Calculated properties

Within r²SCAN+U, rhombohedral Mn2Ni3O24P6V (R3, No. 146) is found to have a site moments (V) of 0.07 μB.
Within r²SCAN shifted to the HSE06 gap, tetragonal AsBeFSr (P4/nmm, No. 129) is found to have a theoretical onset above band gap of 0.89 eV, an onset of direct absorption at 10 per μm of 3.13 eV, a direct absorption at 589 nm of 0.10 per μm and an efficiency of an ideal solar cell 0.5 μm thick by direct absorption of 7.5 %.
cubic K4Np3O12Tl (Im-3m, No. 229) was studied in r2SCAN meta-GGA, where its formation energy equals -2.6 eV/atom.
rhombohedral Fe6Ga (R-3m, No. 166) was studied in r2SCAN meta-GGA, where its elastic constant (C11) equals 310 GPa, its elastic constant (C12) equals 127 GPa, its elastic constant (C13) equals 79.9 GPa, its elastic constant (C33) equals 343 GPa, its elastic constant (C44) equals 55.8 GPa and its elastic constant (C14) equals 38.0 GPa.
monoclinic NbNi2S3 (P21/m, No. 11) was studied in r²SCAN+rVV10, where its elastic constant (C11) equals 50.7 GPa, its elastic constant (C12) equals 29.1 GPa, its elastic constant (C13) equals 39.5 GPa, its elastic constant (C22) equals 145 GPa, its elastic constant (C23) equals 55.3 GPa and its elastic constant (C33) equals 121 GPa.
Within r2SCAN meta-GGA, tetragonal B4CaNi4 (P42/n, No. 86) is found to have a states at the Fermi level of 0.44 per eV per atom.
LaFeRhGe2 (I-4m2) was studied in r2SCAN meta-GGA, where its resistivity times mean free path along worst axis equals 48.2 ×10⁻¹⁶ Ω m².
rhombohedral Co6NiPt12 (R-3, No. 148) was studied in r2SCAN meta-GGA, where its site moments (Co) equals 2.20 μB and its site moments (Ni) equals 0.92 μB.